Ca2MgMoO6 (P21/c) | r2SCAN+U | average volume per atom 11.5 Å³ per atom
SnGe3O8 (Cmmm, #65), temperature: 300, carriers: electrons, doping: 19 | r²SCAN | n-type power factor anisotropy at 300 K (AMSET, best-axis peak over worst-axis value at the same doping) 1.2 | peak n-type ZT at 300 K with an assumed lattice thermal conductivity 0.11 | electron deformation potential 12.5 eV | high-frequency dielectric constant used as input to AMSET 4.1 | AMSET input static dielectric constant ε0 13.5 | effective PO phonon energy ħω_PO 76 meV
Au2SbAsTe2 (P21/c) | r2SCAN+rVV10 | shear modulus G 24 GPa | Young's modulus 59 GPa
NH4Ga3F9 (P63mc, #186), (10-12) slab | PBEsol (remark: perhaps lowered by a distortion) | γ_surf 0.02 J m⁻²